Computed values

DFT-r2SCAN predicts that TiN (Fm-3m) (under a constant hydrostatic pressure of 8 GPa, in tension along [111], other stresses relaxed, stress and strain counted from the hydrostatic state) (remark: past the first instability in r2SCAN) has a lateral strain normal to both the tensile axis and [1-10] at 35% elongation of -4.6 %, a lateral strain normal to both the tensile axis and [1-10] at 37.5% elongation of -4.7 %, a lateral strain normal to both the tensile axis and [1-10] at 40% elongation of -4.8 %, a lateral strain normal to both the tensile axis and [1-10] at 42.5% elongation of -5.1 %, a lateral strain normal to both the tensile axis and [1-10] at 45% elongation of -5.4 % and a lateral strain normal to both the tensile axis and [1-10] at 47.5% elongation of -6.0 %.

r2SCAN on HSE06 geometries gives interstitial O next to interstitial O in alpha-quartz SiO2 (P3221) (charge 0, spin 1, about C1 symmetry, nucleus: O with 2 Si at 1.61 to 1.62 Å, 3.2 Å from the atom with the most spin) (remark: in a test radical the isotropic part was over 25% off the all-electron value) a ¹⁷O hyperfine coupling (A_xx + A_yy + A_zz)/3 of -1.60 MHz and a ¹⁷O anisotropic HFCC A_aniso (A∥ = A_iso + 2A_aniso) of -1.13 MHz.

r2SCAN-D4//ωB97X-D3(BJ) gives the protolytic elimination of HBr from MoO2Br2 + HI to form MoO2BrI in the gas phase (remark: the same calculation in ωB97M-V missed its lab check on transition metals' reaction enthalpies) a 298 K reaction enthalpy of 4.6 kJ/mol.

DFT-PBEsol gives V_O in an W(110)/a-HfO2/W(110) stack with 6.2 extra O atoms per nm² (at interface 2, 1.4 Å away from the last atomic plane of the electrode, bonded to 1×Hf and 3×W, 8.8×10¹³ cm⁻²) (remark: one site in one model) a number of electrons the electrode gains from the defect, from Bader analysis of 1.06.